[r²SCAN] HfTaGe [No. 129]: formation energy = -0.62 eV per atom
[TM] InTlF6 [R-3] (remark: doubtful): hole mass (harmonic mean over directions) = 2.310 m_e
[SevenNet-0 (machine-learned potential)] Ti5Ni3 [P4/mmm], +1.2% biaxial strain in the (001) plane: volume = 14.2 Å³ per atom
[HSE06] AgLiAl2Te4 [No. 82]: theoretical smallest direct gap = 2.736 eV
[rMS-RPBEl] NbAl2Co [No. 139], spins ferromagnetic (remark: doubtful: it includes the strain energy of another functional's geometry): formation energy = -0.12 eV per atom
[r²SCAN] RuSn8 [No. 189]: formation energy = 0.09 eV per atom
[WC] LiMnAsO [No. 51]: formation energy = -1.13 eV per atom
[HSE06+D3(BJ)] NbMo2S3Se3 [No. 156]: density of states within about 0.2 eV of the Fermi level = 0.202 states/eV per atom
[TASK] InB4P4Sb [No. 160]: density of states within about 0.2 eV of the Fermi level = 0.141 states/eV per atom
[PBEsol] Cu2ZnSiSe2Te2 [No. 5]: formation energy = -0.25 eV per atom
[LAK] Ru4SiGe [No. 31]: density of states within about 0.4 eV of the Fermi level = 0.763 states/eV per atom
[SOGGA11] Li2RuO3 [C2/m], C2 order with 50% unlike pairs (remark: doubtful: it includes the strain energy of another functional's geometry): formation energy = -1.32 eV per atom
[SevenNet-l3i5+D3(BJ) (machine-learned potential)] ScSbSe3 [No. 11] (remark: without LO-TO splitting): highest zone-center phonon = 255 cm⁻¹
[PBEsol+DMFT] AlCoNi2C [P4/mmm]: theoretical band gap = 0.00 eV
[MACE-MPA-0 (machine-learned potential)] Cd2Al2O5 [No. 160] (remark: without LO-TO splitting): highest zone-center phonon = 607 cm⁻¹
[PBEsol] TaCo2Al [Fm-3m], +2% biaxial strain in the (110) plane: volume = 13.1 Å³ per atom